Calculated properties

Formula & Case & Functional & Remark & ⁶⁷Zn C_Q [MHz] & Quadrupolar asymmetry \\
\hline
a-InGaZnO4 & Zn atom (bonded to 5 O; 3.00 Å from the defect) at interstitial H (charge -1; as H on metal; nearest metals In at 1.8 Å, In at 2.0 Å, Ga at 2.7 Å, Zn at 2.7 Å and Zn at 3.0 Å) & r2SCAN & such values missed their lab check; a learned potential made the glass; usually not the lowest form at this charge; includes a lasting rearrangement of the glass & 29.7 & 0.61 \\